First-principles data

When orthorhombic Hf<sub>2</sub>Zn<sub>3</sub>O<sub>7</sub> (space group Cmc2<sub>1</sub>) is calculated with r2SCAN, the r2SCAN phonon thermal conductivity in the a direction at 300 K from Boltzmann transport theory is 3.47 W/m·K, the lattice thermal cond. κ<sub>latt</sub> ∥ b (T = 300 K, r2SCAN, Boltzmann eq.) is 3.42 W/m·K, the c-axis lattice thermal conductivity at 300 K from the Boltzmann transport equation with r2SCAN is 3.28 W/m·K, the phonon MFP at 50% of cumulative κ<sub>L</sub> at 300 K from the Boltzmann transport equation with r2SCAN is 43.3 nm, the isotropic average of the lattice thermal conductivity tensor at 300 K without isotopic disorder (phonon Boltzmann equation, r2SCAN meta-GGA) is 3.41 W/m·K and the proportion of heat-carrying phonon scattering due to four-phonon interactions in an r2SCAN BTE calculation at 300 K is 6.3 %. When Sr4SeS3 (space group C2/m) is calculated with r2SCAN+rVV10, the r2SCAN phonon thermal conductivity in the a direction at 300 K from Boltzmann transport theory is 7.55 W/m·K, the lattice thermal cond. κ<sub>latt</sub> ∥ b (T = 300 K, r2SCAN, Boltzmann eq.) is 8.11 W/m·K, the c-axis lattice thermal conductivity at 300 K from the Boltzmann transport equation with r2SCAN is 6.76 W/m·K, the phonon MFP at 50% of cumulative κ<sub>L</sub> at 300 K from the Boltzmann transport equation with r2SCAN is 45.0 nm, the isotropic average of the lattice thermal conductivity tensor at 300 K without isotopic disorder (phonon Boltzmann equation, r2SCAN meta-GGA) is 7.56 W/m·K and the proportion of heat-carrying phonon scattering due to four-phonon interactions in an r2SCAN BTE calculation at 300 K is 7.0 %. We ran r2SCAN on chalcopyrite silver aluminum ditelluride and found that its r2SCAN phonon thermal conductivity in the a direction at 300 K from Boltzmann transport theory is 1.67 W/m·K, its lattice thermal cond. κ<sub>latt</sub> ∥ b (T = 300 K, r2SCAN, Boltzmann eq.) is 1.67 W/m·K, its c-axis lattice thermal conductivity at 300 K from the Boltzmann transport equation with r2SCAN is 1.59 W/m·K, its phonon MFP at 50% of cumulative κ<sub>L</sub> at 300 K from the Boltzmann transport equation with r2SCAN is 68.8 nm, its isotropic average of the lattice thermal conductivity tensor at 300 K without isotopic disorder (phonon Boltzmann equation, r2SCAN meta-GGA) is 1.65 W/m·K and its proportion of heat-carrying phonon scattering due to four-phonon interactions in an r2SCAN BTE calculation at 300 K is 23.0 %. When orthorhombic Tb<sub>2</sub>Te<sub>3</sub> (terbium sesquitelluride) (space group Fddd) is calculated with r2SCAN, the r2SCAN phonon thermal conductivity in the a direction at 300 K from Boltzmann transport theory is 2.08 W/m·K, the lattice thermal cond. κ<sub>latt</sub> ∥ b (T = 300 K, r2SCAN, Boltzmann eq.) is 2.30 W/m·K, the c-axis lattice thermal conductivity at 300 K from the Boltzmann transport equation with r2SCAN is 2.07 W/m·K, the phonon MFP at 50% of cumulative κ<sub>L</sub> at 300 K from the Boltzmann transport equation with r2SCAN is 70.8 nm, the isotropic average of the lattice thermal conductivity tensor at 300 K without isotopic disorder (phonon Boltzmann equation, r2SCAN meta-GGA) is 2.16 W/m·K and the r2SCAN four-phonon scattering fraction for heat-carrying modes at 300 K is 5.16 %. We ran r2SCAN on zircon-type lutetium vanadate (space group I4<sub>1</sub>/amd) and found that its r2SCAN phonon thermal conductivity in the a direction at 300 K from Boltzmann transport theory is 6.42 W/m·K, its lattice thermal cond. κ<sub>latt</sub> ∥ b (T = 300 K, r2SCAN, Boltzmann eq.) is 6.42 W/m·K, its c-axis lattice thermal conductivity at 300 K from the Boltzmann transport equation with r2SCAN is 7.70 W/m·K, its phonon MFP at 50% of cumulative κ<sub>L</sub> at 300 K from the Boltzmann transport equation with r2SCAN is 27.3 nm, its isotropic average of the lattice thermal conductivity tensor at 300 K without isotopic disorder (phonon Boltzmann equation, r2SCAN meta-GGA) is 6.85 W/m·K and its proportion of heat-carrying phonon scattering due to four-phonon interactions in an r2SCAN BTE calculation at 300 K is 6.5 %. In experiments on LuVO4 (I41/amd), the thermal conductivity is 7.5 W/(m K) (single crystal, along a, undoped, approximate literature average) and the thermal conductivity is 8 W/(m K) (single crystal, along c, undoped, approximate literature average). We ran r2SCAN+rVV10 on rhombohedral CaSb<sub>2</sub>Te<sub>4</sub> (space group R-3m) and found that its r2SCAN phonon thermal conductivity in the a direction at 300 K from Boltzmann transport theory is 2.69 W/m·K, its lattice thermal cond. κ<sub>latt</sub> ∥ b (T = 300 K, r2SCAN, Boltzmann eq.) is 2.69 W/m·K, its c-axis lattice thermal conductivity at 300 K from the Boltzmann transport equation with r2SCAN is 0.90 W/m·K, its phonon MFP at 50% of cumulative κ<sub>L</sub> at 300 K from the Boltzmann transport equation with r2SCAN is 19.5 nm, its isotropic average of the lattice thermal conductivity tensor at 300 K without isotopic disorder (phonon Boltzmann equation, r2SCAN meta-GGA) is 2.11 W/m·K and its proportion of heat-carrying phonon scattering due to four-phonon interactions in an r2SCAN BTE calculation at 300 K is 10.0 %. When orthorhombic GaPr<sub>3</sub>Te<sub>2</sub> (space group Fddd) is calculated with r2SCAN+rVV10 (remark: without scattering by electrons; metallic, and in good metals electrons carry most of the heat; the lattice part leaves out scattering by electrons, so may be too high), the r2SCAN phonon thermal conductivity in the a direction at 300 K from Boltzmann transport theory is 11.07 W/m·K, the lattice thermal cond. κ<sub>latt</sub> ∥ b (T = 300 K, r2SCAN, Boltzmann eq.) is 11.89 W/m·K, the c-axis lattice thermal conductivity at 300 K from the Boltzmann transport equation with r2SCAN is 9.64 W/m·K, the isotropic average of the lattice thermal conductivity tensor at 300 K without isotopic disorder (phonon Boltzmann equation, r2SCAN meta-GGA) is 11.01 W/m·K and the maximum directional lattice thermal conductivity at 300 K from the Boltzmann transport equation with r2SCAN is 11.89 W/m·K. We ran r2SCAN+rVV10 on Ba2ThS4 (space group Pbam) and found that its r2SCAN phonon thermal conductivity in the a direction at 300 K from Boltzmann transport theory is 2.93 W/m·K, its lattice thermal cond. κ<sub>latt</sub> ∥ b (T = 300 K, r2SCAN, Boltzmann eq.) is 2.72 W/m·K, its c-axis lattice thermal conductivity at 300 K from the Boltzmann transport equation with r2SCAN is 5.01 W/m·K, its phonon MFP at 50% of cumulative κ<sub>L</sub> at 300 K from the Boltzmann transport equation with r2SCAN is 41.9 nm, its isotropic average of the lattice thermal conductivity tensor at 300 K without isotopic disorder (phonon Boltzmann equation, r2SCAN meta-GGA) is 3.57 W/m·K and its proportion of heat-carrying phonon scattering due to four-phonon interactions in an r2SCAN BTE calculation at 300 K is 7.0 %. We ran r2SCAN on monoclinic Mg<sub>2</sub>Ge<sub>2</sub>Sb<sub>3</sub>P (space group C2) and found that its r2SCAN phonon thermal conductivity in the a direction at 300 K from Boltzmann transport theory is 8.26 W/m·K, its lattice thermal cond. κ<sub>latt</sub> ∥ b (T = 300 K, r2SCAN, Boltzmann eq.) is 8.30 W/m·K, its c-axis lattice thermal conductivity at 300 K from the Boltzmann transport equation with r2SCAN is 7.42 W/m·K, its phonon MFP at 50% of cumulative κ<sub>L</sub> at 300 K from the Boltzmann transport equation with r2SCAN is 165.3 nm, its isotropic average of the lattice thermal conductivity tensor at 300 K without isotopic disorder (phonon Boltzmann equation, r2SCAN meta-GGA) is 8.15 W/m·K and its proportion of heat-carrying phonon scattering due to four-phonon interactions in an r2SCAN BTE calculation at 300 K is 11.0 %. We ran r2SCAN+rVV10 on orthorhombic GaY<sub>3</sub>O<sub>6</sub> (space group Cmc2<sub>1</sub>) and found that its r2SCAN phonon thermal conductivity in the a direction at 300 K from Boltzmann transport theory is 6.52 W/m·K, its lattice thermal cond. κ<sub>latt</sub> ∥ b (T = 300 K, r2SCAN, Boltzmann eq.) is 5.22 W/m·K, its c-axis lattice thermal conductivity at 300 K from the Boltzmann transport equation with r2SCAN is 8.33 W/m·K, its phonon MFP at 50% of cumulative κ<sub>L</sub> at 300 K from the Boltzmann transport equation with r2SCAN is 59.6 nm, its isotropic average of the lattice thermal conductivity tensor at 300 K without isotopic disorder (phonon Boltzmann equation, r2SCAN meta-GGA) is 6.70 W/m·K and its proportion of heat-carrying phonon scattering due to four-phonon interactions in an r2SCAN BTE calculation at 300 K is 4.1 %. When BaYSi4N7 (space group P63mc) is calculated with r2SCAN, the r2SCAN phonon thermal conductivity in the a direction at 300 K from Boltzmann transport theory is 9.92 W/m·K, the lattice thermal cond. κ<sub>latt</sub> ∥ b (T = 300 K, r2SCAN, Boltzmann eq.) is 9.92 W/m·K, the c-axis lattice thermal conductivity at 300 K from the Boltzmann transport equation with r2SCAN is 11.58 W/m·K, the phonon MFP at 50% of cumulative κ<sub>L</sub> at 300 K from the Boltzmann transport equation with r2SCAN is 115.2 nm, the isotropic average of the lattice thermal conductivity tensor at 300 K without isotopic disorder (phonon Boltzmann equation, r2SCAN meta-GGA) is 10.57 W/m·K and the proportion of heat-carrying phonon scattering due to four-phonon interactions in an r2SCAN BTE calculation at 300 K is 4.0 %. We ran r2SCAN on wurtz-kesterite SnZnLi<sub>2</sub>Se<sub>4</sub> and found that its r2SCAN phonon thermal conductivity in the a direction at 300 K from Boltzmann transport theory is 5.54 W/m·K, its lattice thermal cond. κ<sub>latt</sub> ∥ b (T = 300 K, r2SCAN, Boltzmann eq.) is 4.88 W/m·K, its c-axis lattice thermal conductivity at 300 K from the Boltzmann transport equation with r2SCAN is 5.03 W/m·K, its phonon MFP at 50% of cumulative κ<sub>L</sub> at 300 K from the Boltzmann transport equation with r2SCAN is 93.8 nm, its isotropic average of the lattice thermal conductivity tensor at 300 K without isotopic disorder (phonon Boltzmann equation, r2SCAN meta-GGA) is 5.10 W/m·K and its r2SCAN four-phonon scattering fraction for heat-carrying modes at 300 K is 14 %.